Simulation summary

Formula; Space group; Method; Total magnetic moment per atom [μB per atom]
FeGa2Al6; P-62m; PBEsol; 0.03